DFT results

compound  space group  system  method  remark  result
Ta(CH$_3$)$_3$Cl$_2$ + GeH$_3$ → Ta(CH$_3$)$_3$Cl + GeH$_3$Cl (abstraction, gas phase)  -  -  PBE0-D3(BJ)//ωB97X-D3(BJ)  the same calculation in ωB97M-V missed its lab check on activation energies; a structure keeps a stray imaginary mode; strong spin-orbit coupling is left out  enthalpic barrier at 298 K from infinitely separated reactants along the doublet reaction path 19.9 kJ/mol
Ir(EtCp)(cod) adsorbed on Ir(211) precovered with 7.7 O per nm²  -  1.82 nm² cell, cod: 1,5-cyclooctadiene  optB88-vdW//rev-vdW-DF2  the same calculation in rev-vdW-DF2 missed its lab check on clean surfaces  E$_{ad}$ (negative = bound) -2.61 eV
monoclinic hafnium(IV) oxide  P2$_1$/c  Si atom occupying a Hf lattice site paired with a Si atom occupying a Hf lattice site (SiHf–SiHf), M$_{tot}$ = 1 μ_B at q = +1, M$_{tot}$ = 0 μ_B at q = 0  HISS  this method missed its lab check  (0/+1) defect level above the top of the valence band 1.37 eV; (0/+1) defect level below the bottom of the conduction band 5.20 eV
dangling bond of As3≡Ga• type near the In$_{0.5}$Ga$_{0.5}$As(110)/Al$_2$O$_3$ interface  -  1.2 Å into the In0.5Ga0.5As from interface 1, the upper (110) face of In0.5Ga0.5As against Al2O3, total charge +1, reaction: Ga-H + H in a bond of the channel → bare Ga + H2  r2SCAN + transition-state theory with a kT/h prefactor  one path at one site in one model; the bonds that change differ from those named; the reactants have a lower arrangement; not checked against measurements  decadic logarithm of the forward rate constant in 1/s, corrected for zero-point energy, at 125 °C 4.7; decadic logarithm of the forward rate constant in 1/s, corrected for zero-point energy, at 400 °C 8.3
reconstructed a-InGaZnO$_4$ surface with OH, further modified with 0.9 HCl per nm²  -  recoil ejection of InCl from the surface, InCl launched as a whole with 10.08 eV along the outward normal, its In having 5 bonds to surface O and lying 1.94 Å below the outermost atom, 1.16 nm² surface cell, T = 0 K, single trajectory  r2SCAN molecular dynamics  may be off, as the trajectory didn't conserve energy well; a learned potential made the glass  ΔE$_{pot}$(t = 14.8 fs) 0.97 eV; ΔE$_{pot}$(t = 29.8 fs) 2.20 eV; ΔE$_{pot}$(t = 47.8 fs) 3.57 eV; ΔE$_{pot}$(t = 67.3 fs) 4.64 eV; ΔE$_{pot}$(t = 94.3 fs) 6.17 eV; ΔE$_{pot}$(t = 128.8 fs) 6.94 eV
zinc blende Si$_{0.5}$Ge$_{0.5}$  F$\bar{4}$3m  B atom occupying a Ge lattice site paired with O at an interstitial site (B$_\text{Ge}$–O$_\text{i}$), an ordered alloy, charge -1, Cs symmetry, local vibrational mode: the 10th highest of 11, in a phonon gap  r²SCAN  its lab check passed, but had no case like this  harmonic frequency 289 1/cm; harmonic wavenumber after ¹⁶O → ¹⁸O isotopic substitution of the defect's oxygen 288 1/cm; mode wavenumber in the harmonic approximation (defect B as B-10 rather than B-11) 290 1/cm; harmonic wavenumber for ²⁸Si → ³⁰Si substitution at a site 2.11 Å from the B atom of the defect 286 1/cm
MgAl2O4 spinel  Fd-3m  Er on Al's site  HSE06  this charge state isn't settled  distance between Er and its nearest neighbor O in the 0 charge state 2.17 Å; off-center displacement of Er (charge state 0) 0.00 Å
amorphous InGaZnO_x (In/Ga/Zn molar ratio 4/1/1)  -  O atom (bonded to 4 In; 3.17 Å from the defect) at interstitial H (charge +1; as a hydroxyl; nearest metals In at 2.6 Å, In at 2.7 Å, In at 2.7 Å, In at 3.0 Å and In at 3.1 Å)  HSE06 on r2SCAN geometries  such values missed their lab check; a learned potential made the glass  ¹⁷O quadrupole coupling constant (C_Q) 3.49 MHz
amorphous InGaZnO_x (In/Ga/Zn molar ratio 2/3/1)  -  O atom (neighbours Ga at 1.85 Å (which has 4 O), Zn at 2.02 Å (4 O), Ga at 2.15 Å (6 O), In at 2.17 Å (5 O); 3.77 Å from the defect) at an O vacancy (charge +2; the missing O was bonded to 1 In, 2 Ga and 1 Zn; nearest metals In at 2.0 Å, Ga at 2.0 Å, Zn at 2.2 Å, Ga at 2.4 Å and Ga at 3.4 Å), smeared by 1 eV, energy axis anchored to the peak position measured for ZnO  r2SCAN with half a core hole  such values missed their lab check; a learned potential made the glass; includes a lasting rearrangement of the glass  rising-edge energy at 0.25 Mb in the O K-edge absorption spectrum 532.67 eV; O K-edge XAS centroid (528–548 eV) 538.93 eV; O K-edge XANES peak energy (peak 1 of 3) 535.2 eV; position of the 2nd of 3 oxygen K-edge absorption peaks 538.9 eV; energy position of peak 3 of 3 in the O K-edge absorption spectrum 542.9 eV
SiBr$_3$CH$_3$ bound to the Si-terminated (210) face of HfSi (unit cell with b < c < a)  -  -  rev-vdW-DF2  -  shortest Br-Hf distance (adsorbate Br, surface Hf) 2.87 Å; C–H bond length in the adsorbate 1.10 Å; C–Si bond length in the adsorbate 1.85 Å; largest Si-Br bond length inside the adsorbate 2.30 Å
Ba-doped polar orthorhombic ZrO$_2$ (Pca2₁) with Ba on 6.25% of cation sites and charge-compensating vacancies on 3.12% of O sites  -  on a (001) polar-phase template at -2% epitaxial strain, in its own energetically favored orientation, one Zr$_{30}$Ba$_2$O$_{62}$ quasirandom configuration  r2SCAN+rVV10  -  effective CN of Ba 6.7; average bond length of Ba 2.617 Å; effective CN of Zr 6.5; average bond length of Zr 2.138 Å; effective CN of O 3.2; average bond length of O 2.138 Å
wurtzite AlN  P63mc  Mg on Al's site next to Mg on Al's site, charge -1, spin 1/2, about Cs symmetry  r2SCAN on HSE06 geometries  -  sum of Al atomic spin populations 0.00 electrons; sum of Mg atomic spin populations 0.03 electrons; sum of N atomic spin populations 0.98 electrons